DFT results

As2BiLa6S3 (C2/m) / r2SCAN+rVV10 / unscreened intraband plasma energy: 3.27 eV / minimum unscreened plasma energy over polarizations: 2.93 eV / lowest bulk plasmon energy: 1.37 eV / width of the transparency window above the plasmon: 0.09 eV / solar absorptance of an opaque sample: 62 % / daylight transmission at 10 nm thickness: 57 %
Fr2LiLaI6 (Fm-3m) / r2SCAN+rVV10 / average volume per atom: 44.5 Å³ per atom
AsN2S2Y6 (C2/m) / DFT (r2SCAN) / interband contribution to ε_2 at 0.5 eV: 34 / interband contribution to ε_2 at 0.75 eV: 19 / interband contribution to ε_2 at 1 eV: 13 / interband contribution to ε_2 at 1.25 eV: 13 / interband contribution to ε_2 at 1.5 eV: 12 / interband contribution to ε_2 at 2 eV: 6.8
Ag4Mg5Pt (P4/mmm) / DFT (r2SCAN) / ρλ product along the least favorable axis: 12.1 ×10⁻¹⁶ Ω m²
SiTa2 (I4/mcm) / DFT (r2SCAN) / unscreened intraband plasma energy: 3.65 eV / minimum unscreened plasma energy over polarizations: 3.34 eV / lowest bulk plasmon energy: 21.60 eV / solar absorptance of an opaque sample: 45 % / daylight transmission at 10 nm thickness: 20 % / width of the hyperbolic frequency range: 0.00 eV
Sc3AgGa2 (P4/mmm) / DFT (r2SCAN) / density of states at the Fermi level: 0.70 per eV per atom
AlTa8 (I4/mmm) / DFT (r2SCAN) / average volume per atom: 17.8 Å³ per atom
In2Pd3PtTe6 (P-3m1) / r2SCAN+rVV10 / average Bader volume per Pd atom: 19.7 Å^3 / average Bader volume per Pt atom: 21.1 Å^3 / average Bader volume per In atom: 23.1 Å^3 / average Bader volume per Te atom: 28.4 Å^3